CuCo5Te8 in F-43m, no. 216
functional: r2SCAN
energy of formation: -0.1 eV per atom

Cr2B9P13 in R3m, no. 160
functional: HSE06
energy of formation: -0.4 eV per atom